## the aqueous equilibrium [Au(C2H8NO)(OH)(H2O)2]³⁺ ⇌ [Au(C2H6NO)(H2O)2]²⁺ + H2O + H⁺, ligand, in any protonation state: ethanolamine
LC-ωPBE-D3(BJ)/SMD//B3LYP-D4 with no outer waters and a literature proton hydration energy results
remark: the same calculation in ωB97M-V/SMD missed its lab check; the method's mean absolute error on like measurements is 4.1 log units; a structure keeps a stray imaginary mode
ionisation constant pKa at 25 °C: -11.9

## O on As's site near the interface of Al2O3 on As-terminated In0.5Ga0.5As(001), 4.4 Å into the In0.5Ga0.5As from interface 1, the upper As-terminated (001) face of In0.5Ga0.5As against Al2O3, at a site bonded to 2 Ga + 2 In
HSE06 hybrid DFT results
remark: one site in one model; includes a wider rearrangement of the stack; this method missed its lab check
energy of the +1/-1 transition level relative to the valence-band edge of In0.5Ga0.5As: 0.45 eV
distance below the In0.5Ga0.5As CBM of the Fermi level at which charge states +1 and -1 have equal formation energy: 0.07 eV
E_t − E_v (+1/-1), a-Al2O3: 4.52 eV
energy from the +1/-1 transition level up to the amorphous Al2O3 CBM: 0.92 eV

## the reaction RhCl(CO)2* → Rh(CO)2* + Cl* on Rh(211) precovered with 5.6 Cl per nm², 1.07 nm² cell
RPBE//rev-vdW-DF2 results
remark: the layer rearranges into a higher form than its reference, and a lower one may exist; no saddle, and the path may rise further
top of the proposed energy profile, referenced to the adsorbed reactant: 0.29 eV

## ruthenium monosilicide (Pm-3m), Ag_Si defect, rich limits from the elemental reference phases or the onset of spontaneous vacancy formation, neglecting secondary compound phases
r2SCAN meta-GGA results
remark: not checked against measurements; may not be converged with the cell's size
solution energy of Ag under Ru-rich conditions, relative to bulk Ag: 1.93 eV
solution energy of Ag under Si-rich conditions, relative to bulk Ag: 2.20 eV

## monoclinic hafnium(IV) oxide (P2_1/c), nearest-neighbor Ti_Hf–Lu_Hf pair, charge +1, spin 1, about C1 symmetry, nucleus: Hf with 7 O at 2.03 to 2.21 Å, 4.46 Å from the atom with the most spin
HSE06 hybrid DFT results
net unpaired spin inside the atomic Voronoi polyhedron: -0.015 electrons
PAW-sphere s spin population of the atom: -0.001 electrons
net p-electron spin within the atom's projector augmented-wave sphere: -0.001 electrons
d-projected spin magnetization within the atom's PAW sphere: -0.015 electrons

## amorphous mixed oxide of indium, gallium and zinc in the atomic proportions 5:1:3, In atom (bonded to 6 O at 2.15 to 2.20 Å), undefected host, quenched structure no. 5
r2SCAN meta-GGA results
remark: such values missed their lab check, which had only other elements; a learned potential made the glass
C_Q (e²qQ/h) of ¹¹⁵In: 99 MHz
quadrupolar asymmetry parameter η_Q: 0.70

## the reaction Al(CH3)3* → Al(CH3)2* + CH3* on Al-terminated Al3Ta(110) precovered with 5.7 I per nm², 1.4 nm² cell
rev-vdW-DF2 results
remark: this method puts whole depositions too far uphill; the layer rearranges into a higher form than its reference, and a lower one may exist; it may split as it lands; an adsorbed state may be short-lived
ΔE_r (each adsorbed species calculated separately): -0.19 eV

## monoclinic zirconium(IV) oxide (P2_1/c), Tc_Zr defect, charge -1, spin 1, about C1 symmetry, nucleus: O with 3 Zr at 2.13 to 2.25 Å and 1 Tc at 2.22 Å, 2.22 Å from the atom with the most spin
r2SCAN on HSE06 geometries results
nuclear quadrupole coupling constant of ¹⁷O: -1.64 MHz
net unpaired spin inside the atomic Voronoi polyhedron: 0.028 electrons